crystal, functional, remark, BDE_298 [kJ/mol], "ΔS(298 K, 1 bar) for the reaction [J/(mol K)]"
gas-phase reaction BMe2(NH2) → BMe(NH2) + Me, PBE0-D3(BJ), not checked against measurements, 422.2, 166